DFT results

crystal & symmetry & theory & result \\
\hline
Ga3InSe2S2 & P3m1, No. 156 & MACE-MPA-0+D3(BJ) (machine-learned potential) & elastic constant C44 14.42 GPa \\
NiAgCu2 & P4mm & MACE-MPA-0 (machine-learned potential) & elastic constant C44 71.16 GPa; Poisson's ratio (Hill average) 0.338; longitudinal speed of sound in a polycrystal 4.493 km/s; transverse speed of sound in a polycrystal 2.224 km/s; elastic Debye temperature 314.0 K \\
PtPdCo6Si8 & R3, No. 146 & GFN1-xTB (tight binding) & elastic constant C44 59.76 GPa; highest zone-centre vibration of the computed cell 385.4 cm⁻¹; energy of mixing from Co3PdSi4 and Co3PtSi4 in the R3 structure -1.155 meV/atom; Poisson's ratio (Hill average) 0.347; longitudinal speed of sound in a polycrystal 5.580 km/s; transverse speed of sound in a polycrystal 2.701 km/s \\
Al2PtCo & P4/mmm, No. 123 & SevenNet-0 (machine-learned potential) & elastic constant C44 61.25 GPa; Poisson's ratio (Hill average) 0.401 \\
GeSi2C2Sn & P3m1 & PET-MAD-S 1.6 (machine-learned potential) & elastic constant C44 77.93 GPa; Poisson's ratio (Hill average) 0.242; Vickers hardness (empirical estimate) 11.69 GPa; longitudinal speed of sound in a polycrystal 6.846 km/s; transverse speed of sound in a polycrystal 3.995 km/s; elastic Debye temperature 529.1 K \\
Mn6NdSi6 & P6/mmm, No. 191 & MACE-MPA-0 (machine-learned potential) & elastic constant C44 86.38 GPa; highest zone-centre vibration of the computed cell 457.9 cm⁻¹; Poisson's ratio (Hill average) 0.244; longitudinal speed of sound in a polycrystal 6.138 km/s; transverse speed of sound in a polycrystal 3.573 km/s; elastic Debye temperature 495.0 K \\
Sn2ZnPt & P-3m1, No. 164 & PET-MAD-S 1.6 (machine-learned potential) & elastic constant C44 26.14 GPa \\
MoW2TaN4 & P3m1, No. 156 & PET-MAD-S 1.6 (machine-learned potential) & elastic constant C44 178.1 GPa \\